Task: estimate the TPSSh result for In4Sb4Se3S (Cm, monoclinic) (remark: doubtful: it includes the strain energy of another functional's geometry).
Answer: mixing enthalpy with respect to Pm InSbSe and Pm InSbS -0.376 meV/atom